First-principles data

Q: What does ensemble Monte Carlo (on r2SCAN's valleys corrected by HSE06, with an input set by hand) give for trigonal BaCa$_{2}$P$_{2}$ [P$\bar{3}$m1] (bands: hse06, direction: fastest, kelvin: 600, field: 100, length: 50, screening: 0) (remark: with an input chosen by hand)?
A: The maximum electron drift velocity (T = 600 K) is 0.226 10⁷ cm/s, the field required for 90% of maximum electron velocity at 600 K is 17 kV/cm, the electron drift velocity reduction from E$_{peak}$ to 2E_peak (T = 600 K) is 5 %, the 600 K electron drift velocity under an applied field of 100 kV/cm is 0.21 10⁷ cm/s, the electron ⟨E⟩ at 100 kV/cm, 600 K is 0.507 eV and the mean electron velocity over the first 50 nm of travel (E = 100 kV/cm, T = 600 K) is 0.53 10⁷ cm/s.

Task: estimate the ensemble Monte Carlo (on r2SCAN's valleys corrected by HSE06) result for β-magnesium arsenide [P$\bar{3}$m1] (remark: with couplings borrowed from higher states).
Answer: maximum electron drift velocity (T = 600 K) 0.693 10⁷ cm/s, field required for 90% of maximum electron velocity at 600 K 130 kV/cm, μ$_{e}$ along the field (Monte Carlo, 600 K) 59 cm² V⁻¹ s⁻¹, electron ⟨E⟩ at 100 kV/cm, 600 K 0.148 eV, mean electron velocity over the first 50 nm of travel (E = 100 kV/cm, T = 600 K) 0.51 10⁷ cm/s and 600 K electron drift velocity under an applied field of 100 kV/cm 0.52 10⁷ cm/s

Q: What does ensemble Monte Carlo (on r2SCAN's valleys corrected by HSE06) give for trigonal CaBe$_{2}$P$_{2}$ [P$\bar{3}$m1] (remark: still rising where the simulation ends)?
A: The maximum electron drift velocity (T = 600 K) is 0.844 10⁷ cm/s.